Computed values

Ba2CuGe3 [Fmmm] by r2SCAN → electronic density of states at the Fermi level N(E_F) 0.15 per eV per atom
CaMg3Ta2N6 [C2/m] by r2SCAN → main component V_zz of the EFG tensor at Ca -3.07 ×10²¹ V/m², EFG asymmetry parameter η at the Ca site 0.64, unsigned quadrupole coupling constant (QCC) of Ca 3.03 MHz, max. NQR freq. (Ca) 0.620 MHz, main component V_zz of the EFG tensor at Ta -2.97 ×10²¹ V/m², EFG asymmetry parameter η at the Ta site 0.99